Task: estimate the HSE result for neutral v<sub>Si</sub> (site 2 of 4) in C<sub>3</sub>Si<sub>7</sub> (I-4m2) (50-atom supercell, C-rich conditions) (remark: doubtful: it includes the strain energy of another functional's geometry).
Answer: defect formation enthalpy ΔH<sub>f</sub> -2.9 eV

Task: estimate the MACE-MPA-0+D3(BJ) (machine-learned potential) result for neutral H<sub>i</sub> in La<sub>2</sub>LuO<sub>9</sub>Y<sub>3</sub> (P3m1) (45-atom supercell, referenced to the pure elements).
Answer: defect formation enthalpy ΔH<sub>f</sub> 0.1 eV

Task: estimate the SG4 result for neutral v<sub>S</sub> (site 6 of 6) in MoS<sub>3</sub>SeTa (P3m1) (36-atom supercell).
Answer: near-Fermi-level density of states (DOS, window half-width ≈ 0.4 eV) 0.307 states/eV per atom

Q: What does rMS-RPBEl give for neutral v<sub>Au</sub> in Ag<sub>3</sub>Au<sub>2</sub>Mg<sub>4</sub> (P-3m1) (36-atom supercell, referenced to the pure elements) (remark: doubtful: it includes the strain energy of another functional's geometry)?
A: The defect formation enthalpy ΔH<sub>f</sub> is 1.6 eV.

Task: estimate the SevenNet-l3i5 (machine-learned potential) result for Ag<sub>2</sub>BaS<sub>2</sub>Se<sub>2</sub>V (C2).
Answer: formation energy -0.8 eV atom⁻¹

Task: estimate the HSE06+D3 result for a two-dimensional crystal of F<sub>8</sub>MgSb<sub>2</sub> (C2/m) (layer number N = 1).
Answer: cleavage energy 0.3 J m⁻²

Q: What does r²SCAN give for Ge<sub>P</sub> in Au<sub>2</sub>PRbSe<sub>4</sub> (I222) (substituted fraction x = 1/4)?
A: The calculated largest gap near E<sub>F</sub> is 1.148 eV and the calculated ε(lowest unoccupied) − ε(highest occupied) is 0.000 eV.

Task: estimate the AM05 result for the (001) surface of Pd2AsSe (P21/c) (5.7 Å film) (remark: doubtful: it includes the strain energy of another functional's geometry).
Answer: surface energy σ 0.9 J m⁻²

Q: What does HSE12 give for Al<sub>4</sub>Au<sub>2</sub>SiY (P4/nmm)?
A: The near-Fermi-level density of states (DOS, window half-width ≈ 0.4 eV) is 0.170 states/eV per atom.

Task: estimate the GGA-PBEsol result for Bi<sub>S</sub> in CuAu-ordered copper indium sulfide (substituted fraction x = 1/16).
Answer: substitutional energy 2.3 eV

Task: estimate the r²SCAN result for Zr<sub>Hf</sub> in ordered Hf<sub>0.5</sub>Ti<sub>0.5</sub>Al (P4/mmm) (substituted fraction x = 1/8).
Answer: unit cell dimension a 4.100 Å, unit-cell parameter c 4.142 Å, mean dopant-site bond length (CN = 12) 2.919 Å and change in cell volume per atom 0.234 %

Q: What does r²SCAN give for Bi<sub>Hg</sub> (site 1 of 2) in BeHg<sub>3</sub>S<sub>4</sub> (I-42m) (substituted fraction x = 1/24)?
A: The calculated largest gap near E<sub>F</sub> is 0.924 eV and the calculated ε(lowest unoccupied) − ε(highest occupied) is 0.000 eV.

Task: estimate the r²SCAN result for ordered Al<sub>0.5</sub>In<sub>1.5</sub>O<sub>3</sub> (Cm).
Answer: harmonic mean of the directional hole effective masses 1.503 m_0 and mixing energy relative to In<sub>2</sub>O<sub>3</sub> and Al<sub>2</sub>O<sub>3</sub> in the C2/m structure 94.25 meV per atom

Q: What does r²SCAN give for neutral v<sub>Cs</sub> (10-fold site) in Cs<sub>3</sub>F<sub>7</sub>Ge (P4/mbm) (44-atom supercell) (remark: doubtful)?
A: The calculated largest gap near E<sub>F</sub> is 6.349 eV.

Q: What does vdW-DF give for LaN<sub>2</sub>OTa (Pbcm)?
A: The CBM effective mass is 0.73 m_0.

Task: estimate the LDA result for Li4SnPbS4Se2 (Cm) (remark: doubtful: it includes the strain energy of another functional's geometry).
Answer: mixing energy relative to Li<sub>2</sub>SnS<sub>2</sub>Se and Li<sub>2</sub>PbS<sub>2</sub>Se in the Cmc21 structure -0.221 meV per atom

Task: estimate the SG4 result for the (010) B<sub>2</sub>CLu surface (Pbam) (13.5 Å thin film).
Answer: near-Fermi-level density of states (DOS, window half-width ≈ 0.2 eV) 0.252 states/eV per atom

Q: What does HSEsol give for the (010) BaGaIn<sub>2</sub> surface (Amm2) (5.0 Å thin film)?
A: The work function Φ is 3.4 eV.

Q: What does HSE give for AsO<sub>8</sub>ScVY (I-4m2)?
A: The compression modulus is 144 GPa.

Q: What does GGA-PBEsol give for the (010) surface of RuNi4 (Immm) (3.5 Å film)?
A: The net spin moment is 0.5 μB/atom.

Task: estimate the GGA-PBEsol result for Au<sub>3</sub>Bi<sub>2</sub>In (Cmcm).
Answer: formation energy -0.1 eV atom⁻¹

Task: estimate the optB88-vdW result for neutral v<sub>Nb</sub> in NbS<sub>3</sub>SeW (Pm) (36-atom supercell, referenced to the pure elements) (remark: doubtful: it includes the strain energy of another functional's geometry).
Answer: defect formation enthalpy ΔH<sub>f</sub> 6.2 eV

Task: estimate the rSCAN result for the (11-20) layered LiO<sub>2</sub>Rh surface (R-3m) (9.1 Å thin film).
Answer: ionization potential 4.5 eV

Q: What does HSE12 give for the (101) Mo<sub>4</sub>Ta<sub>5</sub> surface (I4/mmm) (12.1 Å thin film)?
A: The work function Φ is 3.8 eV.